DFT results

| compound | case | method | remark | result |
|---|---|---|---|---|
| a free-standing (011) film of 8 cation layers cut from polar orthorhombic (Pca21) HfO2 | polar axis c, with 3 HF taken up on each face per 37 Å² cell | r2SCAN+rVV10 | not checked against measurements; includes the effect of the field from its faces' net charge; the bare film is only metastable | ΔE_ads per HF vs. the bare slab (exothermic if negative) -2.169 eV |
| a free-standing (001) film of 6 cation layers cut from polar orthorhombic (Pca21) ZrO2 | polar axis c, with 1 × (O²⁻ added on the positive face and O²⁻ taken off on the negative face) per 27 Å² cell, faces named by its polarization as cut | PBEsol on r2SCAN+rVV10 geometries | not checked against measurements; the film left that phase as it relaxed, and what it became depends on the search; rough, as the bare film leaves this phase | E(film with charges on its faces) − E(bare film), per charge pair 0.000 eV |